Q: What does HSE06 give for I substituting for Br in Cs2TlTiBr6 in I4/mmm (1 in 18) (remark: doubtful: it includes the strain energy of another functional's geometry)?
A: The substitution energy is 0.56 eV.

Task: estimate the HSE06 result for In2AlPSb2 in I-4m2.
Answer: calculated band gap 0.89 eV

Task: estimate the HSE06 result for a (11-20) slab of lanthanum scandium selenide (LaScSe2) in R-3m (4.0 Å film) (remark: doubtful: it includes the strain energy of another functional's geometry).
Answer: surface energy 0.80 J/m2

Q: What does r2SCAN give for a (1 1 0) slab of W-Pt-Ni compound WPtNi in I4mm (7.7 Å film)?
A: The mean distance to the nearest neighbour is 2.533 Å, the distance between the film's outermost nuclei is 5.790 Å and the shortest distance between two atoms is 2.471 Å.

Q: What does HSE06 give for Cl substituting for O in CaLa2O4 in Fd-3m (1 in 16)?
A: The calculated widest gap near the Fermi level is 4.046 eV, the calculated gap between filled and empty levels is 0.885 eV, the net spin moment of the cell is 1 μB and the largest spin moment on one atom is 0.084 μB.

Q: What does HSE12 give for a (1 1 0) slab of Ag-Cu compound AgCu3 in P4/mmm (9.5 Å film)?
A: The calculated band gap is 0.00 eV.

Task: estimate the r2SCAN+SOC result for a (10-10) slab of hafnium titanium germanide (HfTiGe) in P-62m (18.2 Å film).
Answer: work function 3.86 eV

Task: estimate the HSE06 result for a Cu dopant on an Ag site in rhodium silver telluride (RhAgTe4) in P2/m (1 in 4).
Answer: density of states within about 0.4 eV of the Fermi level 0.253 states/eV per atom